Computed values

With PBE+D3(BJ), we obtain for a free-standing 2D crystal of ordered InSe₀.₅S₀.₅ (#156) (thickness of 2 layers) a cleaving energy of 0.31 J m⁻².
With DFT-PBE, we obtain for an Al(Hg) center in MnHgTe₂ (#115) (1 out of 8) (remark: doubtful) a net magnetic moment of the simulation cell (spin only) of 0.003 μB and a largest atomic spin magnetic moment of 4.076 μB.
With revPBE+D3(BJ), we obtain for Li₂Cs₂Br₃Cl (#99) a hole effective mass mh* harmonically averaged over directions of 0.900 m_e, a shear modulus (VRH average) of 6.99 GPa, a Hill-averaged Young's modulus of 18.19 GPa, a maximum zone-centre phonon frequency ω_max of the modelled cell of 385.9 1/cm, a mixing energy relative to CsLiBr₂ and CsLiCl₂ in the P4/nmm structure of 5.962 meV atom⁻¹ and a Poisson's ratio νH in the Hill approximation of 0.300.
Calculations on the (112̄0) surface plane of ZnGaInO₄ (#160) (film thickness 8.3 Å) with DFT-HSE06 yield an ionisation energy of 7.20 eV.
With LAK, we obtain for a neutral Cᵢ center in RuO₂ (#136) (24-site supercell) a D(E) averaged from about 0.4 eV below to about 0.4 eV above EF of 0.462 states/eV per atom.
Calculations on Ca2PbSnO6 (C2/m) with DFT-PBE yield a theoretical density of 6.038 g/cm³, an average nearest-neighbor distance of 2.150 Å, an a-axis length of 9.996 Å, a unit-cell parameter b of 5.830 Å, a unit cell dimension c of 5.754 Å and a β angle of the conventional unit cell of 124.5 degrees.
With PET-MAD-S 1.6 (machine-learned potential), we obtain for a neutral Sb-on-Al antisite in InAlSb2 (P-4m2) (32-atom cell, from the pure elements) an E_f of 1.54 eV.
Calculations on an In(Al) center (14-fold site) in Al₄Cu₃Ni (#123) (25% In doping) with DFT-PBE yield a D(E) averaged from about 0.4 eV below to about 0.4 eV above EF of 0.236 states/eV per atom.